First-principles data

r2SCAN meta-GGA predicts that intermetallic Nb₅GaSn₂ (I4/mcm, no. 140) has a density of states at the Fermi level of 0.55 per eV per atom.
r2SCAN meta-GGA gives scandium selenide (Sc₂Se₃) (P3̄1c, no. 163) a slope of Eg versus pressure of -38.3 meV/GPa, a computed change in band gap per unit volumetric strain of 2.07 eV, a computed slope of the minimum direct gap vs. ln(V/V0) of 2.19 eV and an inverse volume compressibility of 54.2 GPa.
r2SCAN meta-GGA gives hafnium niobium germanide (HfNbGe) (Pnma, no. 62) a mean Bader charge on hafnium atoms of 1.34 e, a mean Bader charge on niobium atoms of 0.31 e and a mean Bader charge on germanium atoms of -1.65 e.
r2SCAN meta-GGA predicts that barium indium germanide (Ba₄InGe) (P1̄, no. 2) has a net magnetic moment μ of 0.00 μB/atom.
r2SCAN meta-GGA gives sodium thallium tantalum oxide (Na₂TlTaO₄) (I4̄2m, no. 121) a CBM effective mass of 0.67 mₑ.
r²SCAN+rVV10 gives palladium oxide (PdO₂) (Cmce, no. 64) a nearest-neighbour bond length d(Pd–O) of 2.01 Å.
HSE06 hybrid DFT predicts that C₁₀H₁₄F₆N₂O₄V₂ (P1̄, no. 2) has a size of the largest magnetic moment inside any vanadium atomic sphere of 0.72 μB and a size of the largest magnetic moment inside any oxygen atomic sphere of 0.10 μB.
r2SCAN meta-GGA gives intermetallic Pd₆AuGa₂ (Fmmm, no. 69) a 4d-projected electron count per Pd site in the occupied bands of 9.3, a mean energy of the filled palladium 4d states measured from the Fermi level of -2.72 eV, a 5d-projected electron count per Au site in the occupied bands of 9.6, a mean energy of the filled gold 5d states measured from the Fermi level of -4.59 eV, a 4s-projected electron count per Ga site in the occupied bands of 1.1 and a mean energy of the filled gallium 4s states measured from the Fermi level of -7.18 eV.
r2SCAN meta-GGA predicts that barium gold germanide (Ba₂AuGe₃) (P6̄m2, no. 187) has a density of states at the Fermi level of 0.78 per eV per atom.
r2SCAN meta-GGA gives intermetallic TiW (Cmmm, no. 65) a shortest W–W distance of 2.69 Å, a nearest-neighbour bond length d(Ti–W) of 2.77 Å and a shortest Ti–Ti distance of 2.78 Å.
r2SCAN meta-GGA predicts that intermetallic Ba₆Rh₂Ag (C2/m, no. 12) has an EFG tensor eigenvalue Vzz for Rh of 2.94 ×10²¹ V/m², an asymmetry parameter of the electric field gradient at Rh of 0.42, an EFG tensor eigenvalue Vzz for Ag of -7.41 ×10²¹ V/m² and an asymmetry parameter of the electric field gradient at Ag of 0.60.
r²SCAN+rVV10 predicts that Sn₃SeS₃ (Cmcm, no. 63) has a mean energy of the filled sulfur 3p states measured from the Fermi level of -3.75 eV.
r2SCAN meta-GGA gives Sm3ReO8 (P21/c) a 5d-projected electron count per Sm site in the occupied bands of 1.2, a centre of gravity of the occupied Sm 5d states with respect to the top of the valence band of -2.34 eV, a 5d-projected electron count per Re site in the occupied bands of 3.8, a centre of gravity of the occupied Re 5d states with respect to the top of the valence band of -5.28 eV, a 2p-projected electron count per O site in the occupied bands of 4.8 and a centre of gravity of the occupied O 2p states with respect to the top of the valence band of -2.10 eV.
r²SCAN+U gives barium chromium oxide (BaCr₂O₄) (Pmmn, no. 59) an average Bader volume of Ba of 25.8 Å3, an average Bader volume of Cr of 7.8 Å3 and an average Bader volume of O of 13.3 Å3.
r2SCAN meta-GGA predicts that hafnium rhodium antimonide (HfRh₆Sb) (P4/mmm, no. 123) has a density of states at the Fermi energy including spin-orbit interaction of 0.57 per eV per atom.
r2SCAN meta-GGA gives intermetallic FeNi₃Pt (P1̄, no. 2) a Fe-projected spin moment magnitude from a calculation with spin-orbit coupling of 3.14 μB, a Ni-projected spin moment magnitude from a calculation with spin-orbit coupling of 0.80 μB, a Pt-projected spin moment magnitude from a calculation with spin-orbit coupling of 0.37 μB and a total spin magnetic moment with spin-orbit coupling of 5.58 μB per formula unit.